Simulation summary

WC predicts that NbVGa₆ in #12 has an electronic density of states near the Fermi level (within about 0.2 eV) of 0.226 states/eV per atom. HSE gives InGaS2 in P-6m2 (at 2 GPa) a computed E_g^dir of 1.993 eV. GGA-PBEsol gives AgCuN in P63/mmc a mass per unit volume of 8.218 g/cm^3, an average nearest-neighbor distance of 2.175 angstrom, a cell length a of 3.241 angstrom, a lattice parameter c of 8.235 angstrom and a ⟨d⟩ from the Cu site to its 3 NNs of 1.871 angstrom. GW (G0W0 from PBE) predicts that ZrPtS₄ in #10 (under uniaxial strain of +3% in the [001] direction, other dimensions fixed) has a computed band-gap energy of 1.27 eV. mBJ gives ordered Sn₀.₂₅Si₀.₇₅O₂ in #5 (remark: doubtful) a harmonic average of the effective mass of holes over crystal directions of 7.180 mₑ. r²SCAN predicts that β-RuTa has an electronic density of states near the Fermi level (within about 0.2 eV) of 1.518 states/eV per atom and a mean Fermi velocity ⟨v_F⟩ of 3.471 10⁵ m/s. GGA-PBE predicts that an isolated sheet of InSe (indium(II) selenide) (ε_yy = +2.4%, other strain components zero, y in-plane and ⊥ shortest lattice vector) has an electron affinity (EA) of 4.64 eV. GGA-PBE gives ordered Sn₀.₂₅Si₀.₇₅C in #156 ((0001)-plane biaxial strain: +0.75%) an energy relative to the unstrained structure of 1.867 meV atom⁻¹ and a half-trace of the in-plane stress tensor (compression negative) of 3.400 GPa. GGA-PBEsol gives ordered Ta₀.₂₅Nb₀.₇₅N in #187 (under uniaxial strain of +0.75% in the [0001] direction) a cell length a of 5.855 angstrom, a lattice parameter c of 2.881 angstrom, a mass per unit volume of 10.01 g/cm^3, an average nearest-neighbor distance of 2.212 angstrom, a minimum first-shell coordination distance d_min of N of 2.206 angstrom and a distance from N to its farthest first-shell neighbor of 2.230 angstrom. GLLB-SC gives Sr₃SiSe in #156 (at a pressure of 1 GPa) an electron effective mass m* of 0.49 mₑ. MACE-MPA-0 (machine-learned potential) predicts that AlGaMgSe4 in R3m (remark: without LO-TO splitting) has a highest-frequency Γ mode without LO–TO splitting of 340 cm^-1. GGA-PBE predicts that Co₅AgCu₂ in #6 ((100)-plane biaxial strain: +0.8%) has a volume per atom of 12.2 Å3/atom. GGA-PBEsol gives antiperovskite Sc₃InC in #221 a longitudinal acoustic velocity (polycrystalline average) of 6.845 km/s, a transverse wave speed c_T in a polycrystalline solid of 4.298 km/s and a Debye temperature Θ_D from the average sound velocity of 534.7 K. GGA-PBEsol predicts that Fe₂O₃ (diiron trioxide) in #167 (remark: doubtful: the run may have ended in a false, metastable or unconverged electronic or spin state) has an electronic density of states near the Fermi level (within about 0.2 eV) of 0.800 states/eV per atom, a DOS spin polarization near E_F of -97.96 % and a maximum spin magnetic moment on a single atom of 0.933 μB. Experimentally, it has an ordered moment of 4.9 μB (α, for Fe, 4.2 K). GGA-PBE predicts that CaCuNiP2 in I-4m2 has an electronic density of states near the Fermi level (within about 0.2 eV) of 0.255 states/eV per atom. GGA-PBEsol predicts that an isolated sheet of Bi₄Sb₂Te₉ has a cell length a of 4.306 angstrom, a unit-cell edge length b of 22.41 angstrom, an average nearest-neighbor distance of 3.039 angstrom, a thickness between the outermost atoms of 7.504 angstrom, a minimum first-shell coordination distance d_min of Te of 2.964 angstrom and a distance from Te to its farthest first-shell neighbor of 3.232 angstrom.